Calculated properties

We ran HSE06 on AlIr5Mg2B2 (space group No. 127) (r2SCAN-relaxed structure) and found that its ballistic conductance per unit area across the (001) plane is 0.559 ×10¹⁵ S/m², its ballistic conductance per unit area across the (100) plane is 0.333 ×10¹⁵ S/m², its ballistic conductance per unit area across the (110) plane is 0.325 ×10¹⁵ S/m², its ballistic conductance per unit area across the (101) plane is 0.544 ×10¹⁵ S/m² and its ballistic conductance per unit area across the (111) plane is 0.533 ×10¹⁵ S/m².